Computed values

When the surface reaction MoO(CH<sub>3</sub>)Cl<sub>2</sub>_ads → MoOCl<sub>2</sub>_ads + CH<sub>3</sub>_ads over Mo(110) is calculated with harmonic transition-state theory on optB88-vdW//rev-vdW-DF2 (remark: the same calculation in rev-vdW-DF2 missed its lab check on barriers; the barrier may be far too high, as the path may not begin at the reactant's lowest pose; further bonds break past the saddle), the log10 of the reverse rate constant in s⁻¹ at 300 °C, per site at unit coverages is 5.8.
When the reaction Ti(CH3CH(CH3)O)2(NH)* + H* → Ti(CH3CH(CH3)O)(NH)* + CH3CH(CH3)OH* on N/Ti-terminated TiN(100) is calculated with harmonic transition-state theory on RPBE//rev-vdW-DF2 (remark: the saddle is only one stage's, and another may be higher; a lower minimum than the products' lies just after the saddle; DFT didn't follow the whole path), the log10 of the reverse rate constant in s⁻¹ at 300 °C, per site at unit coverages is 9.5.